First-principles data

Task: estimate the B2GP-PLYP-D3(BJ)//ωB97X-D3(BJ) result for the gas-phase dissociative ionization e⁻ + GeMe2Br → GeMeBr⁺ + CH3 + 2 e⁻ (remark: not checked against measurements).
Answer: thermochemical threshold at 0 K 10.31 eV

Q: What does ωB97M-V//ωB97X-D3(BJ) give for the gas-phase dissociative ionization e⁻ + GeCpMe3 → GeMe3⁺ + Cp + 2 e⁻ (remark: not checked against measurements)?
A: The thermochemical threshold at 0 K is 8.99 eV.

Task: estimate the CCSD(T)//ωB97X-D3(BJ) result for dissociative electron ionisation of an isolated TaO(OH)₃ molecule into Ta(OH)₃⁺, atomic oxygen and 2 outgoing electrons (remark: not checked against measurements).
Answer: thermochemical threshold at 0 K 14.40 eV

Task: estimate the r2SCAN-D4//ωB97X-D3(BJ) result for the gas-phase dissociative ionization e⁻ + SeMe(vinyl) → Se(vinyl) + CH3⁺ + 2 e⁻ (remark: not checked against measurements).
Answer: thermochemical threshold at 0 K 12.55 eV

Q: What does ωB97M-V//ωB97X-D3(BJ) give for the Au⁺ + F⁻ ion-pair channel in gas-phase electron–AuF collisions (remark: not checked against measurements)?
A: The thermochemical threshold at 0 K is 8.64 eV.

Q: What does ωB97M-V//ωB97X-D3(BJ) give for the gas-phase dissociative electron attachment e⁻ + GaCl3(PMe3) → GaCl2(PMe3) + Cl⁻ (remark: not checked against measurements)?
A: The thermochemical threshold at 0 K is 0.90 eV.

Task: estimate the ωB97M-V//ωB97X-D3(BJ) result for the gas-phase dissociative ionization e⁻ + SiH2Et2 → SiHEt2⁺ + H + 2 e⁻ (remark: not checked against measurements).
Answer: thermochemical threshold at 0 K 10.35 eV

Task: estimate the PBE0-D3(BJ)//ωB97X-D3(BJ) result for the gas-phase dissociative electron attachment e⁻ + Ge2H4 → GeH2GeH + H⁻ (parent molecule: digermene) (remark: not checked against measurements).
Answer: thermochemical threshold at 0 K 2.12 eV

Task: estimate the CCSD(T)//ωB97X-D3(BJ) result for ion-pair dissociation of gaseous Ru(O₂CH) into Ru⁺ and O₂CH⁻ by electron impact (remark: not checked against measurements; an atom's spin-orbit lowering may be too small).
Answer: thermochemical threshold at 0 K 7.50 eV

Q: What does PBE0-D3(BJ)//ωB97X-D3(BJ) give for ZnCl₂⁻ formation by DEA to ZnCl₂(py) with loss of pyridine in the gas phase (py: pyridine) (remark: not checked against measurements)?
A: The thermochemical threshold at 0 K is -0.03 eV.

Task: estimate the B2GP-PLYP-D3(BJ)//ωB97X-D3(BJ) result for the gas-phase ion-pair formation e⁻ + WCl5(SMe2) → WCl4(SMe2)⁺ + Cl⁻ + e⁻ (remark: not checked against measurements).
Answer: thermochemical threshold at 0 K 6.61 eV

Task: estimate the CCSD(T)//ωB97X-D3(BJ) result for the gas-phase dissociative ionization e⁻ + Al(SiMe3)Cl2 → AlCl2 + SiMe3⁺ + 2 e⁻ (remark: not checked against measurements).
Answer: thermochemical threshold at 0 K 9.39 eV

Q: What does r2SCAN-D4//ωB97X-D3(BJ) give for the gas-phase ion-pair formation e⁻ + MoO2Cl(OtBu) → MoOCl(OtBu)⁺ + O⁻ + e⁻ (remark: not checked against measurements)?
A: The thermochemical threshold at 0 K is 12.79 eV.

Q: What does B2GP-PLYP-D3(BJ)//ωB97X-D3(BJ) give for the gas-phase ion-pair formation e⁻ + Li(allyl) → Li⁺ + allyl⁻ + e⁻ (remark: not checked against measurements)?
A: The thermochemical threshold at 0 K is 7.12 eV.

Task: estimate the PBE0-D3(BJ)//ωB97X-D3(BJ) result for dissociative electron ionisation of an isolated SnF₃ molecule into SnF₂⁺, atomic fluorine and 2 outgoing electrons (remark: not checked against measurements).
Answer: thermochemical threshold at 0 K 13.51 eV

Task: estimate the B2GP-PLYP-D3(BJ)//ωB97X-D3(BJ) result for the gas-phase dissociative ionization e⁻ + AlCl(OSiMe3) → AlCl⁺ + OSiMe3 + 2 e⁻ (remark: not checked against measurements).
Answer: thermochemical threshold at 0 K 12.94 eV

Task: estimate the CCSD(T)//ωB97X-D3(BJ) result for the gas-phase ion-pair formation e⁻ + AlMe(SiH3) → Al(SiH3)⁺ + CH3⁻ + e⁻ (remark: not checked against measurements).
Answer: thermochemical threshold at 0 K 9.42 eV

Task: estimate the PBE0-D3(BJ)//ωB97X-D3(BJ) result for the gas-phase ion-pair formation e⁻ + As(OEt) → As⁻ + OEt⁺ (rearranged) + e⁻ (remark: not checked against measurements).
Answer: thermochemical threshold at 0 K 8.24 eV

Q: What does r2SCAN-D4//ωB97X-D3(BJ) give for the gas-phase DEA reaction C₂F₃ + e⁻ → C₂F₂ + F⁻ (parent molecule: trifluorovinyl radical) (remark: not checked against measurements)?
A: The thermochemical threshold at 0 K is 0.28 eV.

Task: estimate the B2GP-PLYP-D3(BJ)//ωB97X-D3(BJ) result for the gas-phase dissociative ionization e⁻ + SiH2(NsBu2) → SiH(NsBu2) + H⁺ + 2 e⁻ (remark: not checked against measurements).
Answer: thermochemical threshold at 0 K 15.69 eV

Q: What does ωB97M-V//ωB97X-D3(BJ) give for the gas-phase dissociative electron attachment e⁻ + SiH2(vinyl) → SiH(vinyl)⁻ + H (remark: not checked against measurements)?
A: The thermochemical threshold at 0 K is 1.81 eV.

Q: What does B2GP-PLYP-D3(BJ)//ωB97X-D3(BJ) give for the gas-phase dissociative ionization e⁻ + ZnMe(OiPr) → ZnMe + OiPr⁺ (rearranged) + 2 e⁻ (remark: not checked against measurements)?
A: The thermochemical threshold at 0 K is 9.45 eV.

Q: What does ωB97M-V//ωB97X-D3(BJ) give for the gas-phase DEA reaction YCl₂(SH) + e⁻ → YCl(SH) + Cl⁻ (remark: not checked against measurements)?
A: The thermochemical threshold at 0 K is 1.83 eV.

Q: What does CCSD(T)//ωB97X-D3(BJ) give for the gas-phase ion-pair formation e⁻ + IrF(CO) → Ir(CO)⁺ + F⁻ + e⁻ (remark: not checked against measurements)?
A: The thermochemical threshold at 0 K is 9.42 eV.